First-principles data

GW (G0W0 from r2SCAN) predicts that GaAsSSe3 in P1 has a calculated band gap of 1.71 eV.
vdW-DF3-opt1 predicts that WMoS3Se in P3m1 (at a pressure of 1 GPa) has a calculated band gap of 0.71 eV.
PBEsol gives CeSnO4 in P4/mmm a lowest optical phonon at the zone centre (negative if imaginary) of -229.8 cm⁻¹.
PBEsol gives CaMg2Cd2 in I4/mmm a lowest optical phonon at the zone centre (negative if imaginary) of 71.78 cm⁻¹.
PET-MAD-S 1.6+D3(BJ) (machine-learned potential) gives Mg2PAt in I-42d a shear modulus (Hill average) of 12.32 GPa, a Young's modulus (Hill average) of 32.55 GPa, an elastic constant C11 of 37.34 GPa, an elastic constant C12 of 24.07 GPa, an elastic constant C13 of 26.31 GPa and an elastic constant C33 of 48.85 GPa.
PBEsol predicts that SnSi2 in Imma (-1.5% (001) biaxial strain) has a volume of 23.7 Å³/atom.
HSE06 predicts that HfTiN in P4/nmm has a volume of 13.6 Å³/atom.
MACE-MPA-0 (machine-learned potential) gives MgTlO6I in P312 (at a pressure of 16 GPa) (remark: without LO-TO splitting) a highest zone-center phonon frequency of 716 cm-1.